{"compound": "zinc-blende ZnTe", "system": "uniaxial strain ∥ [001]: +1.2%", "method": "DD-RSH-CAM", "theoretical minimum direct band gap [eV]": 2.365, "expt.": "unstrained ZnTe (sphalerite, F-43m): band gap = 2.2 eV"}